Simulation summary

When MoMn5Ir2 in Amm2, No. 38 is calculated with PBEsol, the a-axis length is 4.092 Å, the b-axis lattice constant is 5.218 Å, the c lattice constant is 8.997 Å, the mass density is 13.05 g/cm3, the mean nearest-neighbor separation is 2.471 Å and the minimum first-shell coordination distance d_min of Mn is 2.431 Å. When PdAuSn8 in C222, No. 21 (-1% (001) biaxial strain) is calculated with PBE, the a-axis length is 6.512 Å, the b-axis lattice constant is 11.58 Å, the c lattice constant is 6.667 Å, the mass density is 8.279 g/cm3, the mean nearest-neighbor separation is 2.830 Å and the minimum first-shell coordination distance d_min of Sn is 2.820 Å. When a 2D sheet of PtS2 is calculated with PBE, the a-axis length is 3.573 Å, the mean nearest-neighbor separation is 2.401 Å and the thickness between the outermost atoms is 2.457 Å. We ran PBEsol on hexagonal LaCl3 and found that its a-axis length is 7.427 Å, its c lattice constant is 4.312 Å, its mass density is 3.954 g/cm3, its mean nearest-neighbor separation is 2.916 Å, its minimum first-shell coordination distance d_min of Cl is 2.916 Å and its longest center-to-vertex distance in the Cl coordination polyhedron is 2.931 Å. When it is measured, a = 7.483, c = 4.364 Å (hexagonal) and the density is 3.818 g/cm³ (hexagonal).